Task: estimate the r2SCAN+rVV10 result for CaHgO2 (R-3m).
Answer: density 8.18 g/cm3, E$_{compound}$ − E$_{competing}$ phases 138 meV/atom and cohesive energy E$_c$ 3.98 eV per atom

Task: estimate the r2SCAN+rVV10 result for alpha-PbO2-type MgH$_2$.
Answer: density 1.48 g/cm3, E$_{compound}$ − E$_{competing}$ phases -273 meV/atom and cohesive energy E$_c$ 2.44 eV per atom
Experiment gives MgH2 (P42/mnm) a cohesive energy of 658.3 kJ/mol (enthalpy of atomisation at 298 K). Experiment gives MgH2 (tetragonal, P42/mnm) a density of 1.45 g/cm³ (298 K).

Task: estimate the r2SCAN result for HgPb$_{26}$ (Fm$\bar{3}$m, no. 225).
Answer: density 11.11 g/cm3, E$_{compound}$ − E$_{competing}$ phases 0 meV/atom, cohesive energy E$_c$ 2.73 eV per atom and density of states at the Fermi level 0.42 per eV per atom

Q: What does r2SCAN+rVV10 give for Ge$_2$Te$_3$ (P$\bar{3}$1c, no. 163)?
A: The density is 5.22 g/cm3, the E$_{compound}$ − E$_{competing}$ phases is 28 meV/atom and the cohesive energy E$_c$ is 3.15 eV per atom.

Task: estimate the r2SCAN result for FePt2Cu (I4/mmm).
Answer: density 15.46 g/cm3, E$_{compound}$ − E$_{competing}$ phases -60 meV/atom, cohesive energy E$_c$ 5.29 eV per atom and density of states at the Fermi level 0.40 per eV per atom
Measurements on FePt2Cu (tulameenite, P4/mmm) find a density of 14.9 g/cm³.

Task: estimate the r2SCAN+rVV10 result for In$_2$AlAsSe$_3$ (Cm, no. 8).
Answer: density 4.96 g/cm3, E$_{compound}$ − E$_{competing}$ phases 34 meV/atom and cohesive energy E$_c$ 3.56 eV per atom

Task: estimate the r2SCAN+rVV10 result for LiPrP (P6$_3$/mmc, no. 194).
Answer: density 4.96 g/cm3, E$_{compound}$ − E$_{competing}$ phases 15 meV/atom and density of states at the Fermi level 0.38 per eV per atom

Task: estimate the r2SCAN+rVV10 result for Cs2TaI6 (Fm-3m).
Answer: density 5.31 g/cm3, E$_{compound}$ − E$_{competing}$ phases -18 meV/atom and cohesive energy E$_c$ 3.20 eV per atom

Q: What does r2SCAN give for La$_5$Ge$_4$ (Pnma, no. 62)?
A: The density is 6.27 g/cm3, the E$_{compound}$ − E$_{competing}$ phases is 13 meV/atom, the cohesive energy E$_c$ is 4.86 eV per atom and the density of states at the Fermi level is 0.29 per eV per atom.

Task: estimate the r2SCAN+rVV10 result for Fr$_3$As$_2$Cl$_9$ (Pnma, no. 62).
Answer: density 4.46 g/cm3 and E$_{compound}$ − E$_{competing}$ phases -54 meV/atom

Q: What does r2SCAN+rVV10 give for triclinic Rb-feldspar (RbAlSi$_3$O$_8$)?
A: The density is 2.92 g/cm3, the E$_{compound}$ − E$_{competing}$ phases is -11 meV/atom and the cohesive energy E$_c$ is 6.30 eV per atom.
In experiments on RbAlSi3O8 (Rb-feldspar, C2/m), the density is 2.93 g/cm³.

Q: What does r2SCAN give for SrPbS$_2$ (R$\bar{3}$m, no. 166)?
A: The density is 5.46 g/cm3, the E$_{compound}$ − E$_{competing}$ phases is 24 meV/atom and the cohesive energy E$_c$ is 4.18 eV per atom.

Q: What does r2SCAN give for Na$_4$ThMo$_4$O$_{16}$ (I4$_1$/a, no. 88)?
A: The density is 4.15 g/cm3, the E$_{compound}$ − E$_{competing}$ phases is -7 meV/atom and the cohesive energy E$_c$ is 5.60 eV per atom.

Q: What does r2SCAN give for TlSmW$_2$O$_8$ (C2/m, no. 12)?
A: The density is 8.42 g/cm3 and the E$_{compound}$ − E$_{competing}$ phases is 8 meV/atom.

Task: estimate the r2SCAN+rVV10 result for Bi$_6$TiO$_8$(PO$_4$)$_2$ (C2, no. 5).
Answer: density 7.98 g/cm3, E$_{compound}$ − E$_{competing}$ phases -17 meV/atom and cohesive energy E$_c$ 4.93 eV per atom

Q: What does r2SCAN give for InRuO$_4$ (P2$_1$/c, no. 14)?
A: The density is 6.61 g/cm3, the E$_{compound}$ − E$_{competing}$ phases is 5 meV/atom and the cohesive energy E$_c$ is 4.71 eV per atom.

Task: estimate the r2SCAN+U result for LaFeTeO$_6$ (P312, no. 149).
Answer: density 5.67 g/cm3 and E$_{compound}$ − E$_{competing}$ phases -24 meV/atom

Task: estimate the r2SCAN+rVV10 result for rock salt SnSe (Fm$\bar{3}$m, no. 225).
Answer: density 6.13 g/cm3, cohesive energy E$_c$ 3.52 eV per atom and density of states at the Fermi level 0.013 per eV per atom
Experiment gives SnSe (Pnma) a cohesive energy of 619 kJ/mol, or 3.21 eV per atom (heats of formation). Experiment gives SnSe (orthorhombic, Pnma) a density of 6.18 g/cm³.

Task: estimate the r2SCAN+rVV10 result for Tl$_2$Hg$_5$Te$_8$ (I$\bar{4}$m2, no. 119).
Answer: density 7.64 g/cm3, E$_{compound}$ − E$_{competing}$ phases 32 meV/atom and cohesive energy E$_c$ 2.05 eV per atom

Task: estimate the r2SCAN+rVV10 result for RhSb2 (P21/c).
Answer: density 8.75 g/cm3, E$_{compound}$ − E$_{competing}$ phases -42 meV/atom and cohesive energy E$_c$ 4.32 eV per atom
In experiments on it, the density is 9 g/cm³ (X-ray).

Q: What does r2SCAN+rVV10 give for NaIrSe$_2$ (R$\bar{3}$m, no. 166)?
A: The density is 7.69 g/cm3, the E$_{compound}$ − E$_{competing}$ phases is 28 meV/atom and the cohesive energy E$_c$ is 4.24 eV per atom.

Task: estimate the r2SCANh result for Ba$_{24}$Ge$_7$O$_{36}$(CO$_4$) (I$\bar{4}$m2, no. 119).
Answer: density 6.05 g/cm3 and E$_{compound}$ − E$_{competing}$ phases 14 meV/atom

Q: What does r2SCAN+rVV10 give for Cu$_2$HgGeTe$_2$S$_2$ (C2, no. 5)?
A: The density is 6.32 g/cm3, the E$_{compound}$ − E$_{competing}$ phases is 57 meV/atom and the cohesive energy E$_c$ is 3.24 eV per atom.

Q: What does r2SCAN give for TiNbO4 (Cmmm)?
A: The density is 5.08 g/cm3, the E$_{compound}$ − E$_{competing}$ phases is 20 meV/atom, the cohesive energy E$_c$ is 6.79 eV per atom and the density of states at the Fermi level is 0.36 per eV per atom.

Q: What does r2SCAN+rVV10 give for half-Heusler YNiSb?
A: The density is 7.13 g/cm3, the E$_{compound}$ − E$_{competing}$ phases is -60 meV/atom and the cohesive energy E$_c$ is 5.01 eV per atom.

Q: What does r2SCAN give for Mn$_3$Fe$_3$Cu$_2$ (Pmmm, no. 47)?
A: The density is 7.59 g/cm3, the E$_{compound}$ − E$_{competing}$ phases is 176 meV/atom, the cohesive energy E$_c$ is 3.82 eV per atom and the density of states at the Fermi level is 0.71 per eV per atom.

Task: estimate the revTPSS result for Ho$_3$Co$_4$Ga$_4$ (Immm, no. 71).
Answer: density 9.39 g/cm3 and density of states at the Fermi level 0.74 per eV per atom

Task: estimate the r2SCAN result for M-LiTa$_3$O$_8$.
Answer: density 8.18 g/cm3, E$_{compound}$ − E$_{competing}$ phases -10 meV/atom and cohesive energy E$_c$ 7.02 eV per atom

Task: estimate the r2SCANh result for Sn7RuO16 (C2).
Answer: density 7.09 g/cm3 and E$_{compound}$ − E$_{competing}$ phases 42 meV/atom

Q: What does r2SCAN give for Ce$_4$Rh$_4$Si$_3$ (C2/c, no. 15)?
A: The density is 8.05 g/cm3, the E$_{compound}$ − E$_{competing}$ phases is -16 meV/atom, the cohesive energy E$_c$ is 5.69 eV per atom and the density of states at the Fermi level is 0.87 per eV per atom.

Task: estimate the r2SCAN result for KVO$_3$ (Pbcm, no. 57).
Answer: density 2.93 g/cm3, E$_{compound}$ − E$_{competing}$ phases -19 meV/atom and cohesive energy E$_c$ 5.35 eV per atom
In experiments on it, the density is 2.9 g/cm³ (orthorhombic, directly measured).

Q: What does r2SCAN+rVV10 give for Sc$_6$Sb$_5$Te (C2/m, no. 12)?
A: The density is 5.54 g/cm3, the E$_{compound}$ − E$_{competing}$ phases is -3 meV/atom, the cohesive energy E$_c$ is 4.67 eV per atom and the density of states at the Fermi level is 0.23 per eV per atom.